Simulation summary

Task: estimate the DFT (r2SCAN) result for cubic Mg1 Pd4 Zr3 (Im-3m, no. 229).
Answer: bulk modulus 139 GPa